Computed values

| Compound | Symmetry | Theory | Remark | E_f [eV atom⁻¹] | observed |
|---|---|---|---|---|---|
| Zr3Ti3Ge2Sb | P-62m | r²SCAN | - | -0.76 | - |
| In4AlBi3Sb2 | C2 | SCAN+rVV10 | doubtful: it includes the strain energy of another functional's geometry | -0.08 | - |
| Y2AlInI8 | P-1 | r2SCAN+rVV10 | - | -1.39 | - |
| HfNbSi | Ima2 | PET-OMat-S (machine-learned potential) | - | -0.66 | - |
| Hg2Zn3S2Se3 | R3m | r²SCAN | - | -0.60 | - |
| La3Zn2Ge | P4/mmm | PBEsol | - | -0.42 | - |
| Al2SiO5 | Cmcm | WC | doubtful: it includes the strain energy of another functional's geometry | -2.89 | Al2SiO5 (phase not stated): formation enthalpy -2590.3 kJ/mol, or -3.3558 eV/atom (298 K) |
| NbPdZn2 | P4/mmm | rVV10 | doubtful: it relaxed to a cell whose proportions differ from the given one's by over 8% | -0.25 | - |